Calculated properties

| Compound | Symmetry | Case | Theory | Remark | Highest optical phonon frequency at Γ [cm^-1] |
|---|---|---|---|---|---|
| LiYTe<sub>2</sub> | R-3m | - | DFT (PBEsol) | without LO-TO splitting | 226 |
| LiRhF4 | Cmmm | - | HSE06+D3(BJ) | without LO-TO splitting | 594 |
| HfTaNbC<sub>3</sub> | Imm2 | - | SevenNet-0 (machine-learned potential) | without LO-TO splitting | 568 |
| Cu<sub>4</sub>Zn<sub>2</sub>Sn<sub>2</sub>Se<sub>7</sub>S | P1 | at 1.5 GPa | DFT (r2SCAN) | without LO-TO splitting | 317 |